ordered In₀.₅Al₀.₅P (space group P4̄m2), Pt-for-Al substitution (Pt_Al) by r2SCAN meta-GGA (remark: this charge state isn't settled) => Bader charge on Pt for defect charge state q = +1 -0.22 e, Bader charge on Pt for defect charge state q = -1 -0.29 e